Calculated properties

Calculations on polar orthorhombic ZrO₂ with derived from the study of a defect (r²SCAN, against HSE06's band edges), and from the study of self-trapping (r²SCAN, with the carrier's self-interaction removed) yield a cost of replacing a hole by a proton of -1.36 eV.
Calculations on the H interstitial in pyrochlore Sc₂Si₂O₇ (Fd3̄m) with derived from the study of a defect (r²SCAN, against HSE06's band edges), and from the study of self-trapping (r²SCAN, with the carrier's self-interaction removed) yield a cost of replacing a hole by a proton of -0.49 eV.
Calculations on the H interstitial in Rb₂LiVO₄ (Cmc2₁) with derived from the study of a defect (r²SCAN, against HSE06's band edges), and from the study of self-trapping (r²SCAN, with the carrier's self-interaction removed) yield a cost of replacing a hole by a proton of -1.05 eV.
With derived from the study of a defect (r²SCAN, against HSE06's band edges), and from the study of self-trapping (r²SCAN, with the carrier's self-interaction removed), we obtain for AgTaP₂O₆(P₂O₇) (P2₁2₁2₁) a cost of replacing a hole by a proton of -0.20 eV.
Calculations on interstitial H in Lu2O2(O2) (C2/m) with derived from the study of a defect (r²SCAN, against HSE06's band edges), and from the study of self-trapping (r²SCAN, with the carrier's self-interaction removed) yield a cost of replacing a hole by a proton of -0.42 eV.
With derived from the study of a defect (r²SCAN, against HSE06's band edges), and from the study of self-trapping (r²SCAN, with the carrier's self-interaction removed), we obtain for hexagonal Dy₂O₃ a cost of replacing a hole by a proton of -0.97 eV.
With derived from the study of a defect (r²SCAN, against HSE06's band edges), and from the study of self-trapping (r²SCAN, with the carrier's self-interaction removed), we obtain for the H interstitial in Ruddlesden-Popper Ba₂ZrO₄ a cost of replacing a hole by a proton of -1.23 eV.
Calculations on tetragonal BaO2 (I4/mmm) with derived from the study of a defect (r²SCAN, against HSE06's band edges), and from the study of self-trapping (r²SCAN, with the carrier's self-interaction removed) yield a cost of replacing a hole by a proton of 0.73 eV.
Calculations on interstitial H in γ-TeO2 (P212121) with derived from the study of a defect (r²SCAN, against HSE06's band edges), and from the study of self-trapping (r²SCAN, with the carrier's self-interaction removed) yield a cost of replacing a hole by a proton of -1.34 eV.
With derived from the study of a defect (r²SCAN, against HSE06's band edges), and from the study of self-trapping (r²SCAN, with the carrier's self-interaction removed), we obtain for In₃GaO₆ (Ia3̄) a cost of replacing a hole by a proton of -1.41 eV.
Calculations on Ba₂Y₂O₅ (C2/m) with derived from the study of a defect (r²SCAN, against HSE06's band edges), and from the study of self-trapping (r²SCAN, with the carrier's self-interaction removed) yield a cost of replacing a hole by a proton of -1.13 eV.
Calculations on the H interstitial in Cs₂LiVO₄ (Cmc2₁) with derived from the study of a defect (r²SCAN, against HSE06's band edges), and from the study of self-trapping (r²SCAN, with the carrier's self-interaction removed) yield a cost of replacing a hole by a proton of -1.13 eV.